Task: estimate the r²SCAN+rVV10 result for the band of the Si-H stretch of SiH bonded to four Si (one mode per cell) at the reacting site after the step Si2H6(g) → Si2H5* + H* (at an adatom and the nearest rest atom (bare Si and bare Si)) on clean Si(111)-2×2 with adatoms (cell area 1.5 nm²) (remark: not checked against measurements; this method's intensities are noisy on Si and Ge, and weak ones by twofold or more; the product may have lower forms).
Answer: IR band intensity per simulation cell (electric field along the surface normal) 47 km/mol

Task: estimate the GGA-PBEsol result for the band of the bend of OH bonded to Si (the higher in wavenumber of 2 such; one mode per cell) at the reacting site after the step O-H* + SiPh(OMe)3 → O-SiPh(OMe)2* + MeOH on α-cristobalite SiO2(101) slab bearing 4.9 single silanols (≡Si-OH) per square nanometer of surface (cell area 1.6 nm²) (remark: not checked against measurements; the product may have lower forms).
Answer: IR band intensity per simulation cell (electric field along the surface normal) 7.3 km/mol

Task: estimate the r²SCAN+rVV10 result for the band of the twist of NH2 bonded to two Si (mixed with the Mo-N stretch of N bonded to Mo and Si; one mode per cell) at the reacting site before the step N-MoF5* + NH3 → N-MoF4(NH2)* + HF (earlier: MoF6 binds at N-H and loses F as HF; one surface proton had also moved) on β-Si3N4(0001) with 6.0 NH2 and 6.0 NH per nm² (1.5 nm² cell) (remark: not checked against measurements).
Answer: IR band intensity per simulation cell (electric field along the surface normal) 46 km/mol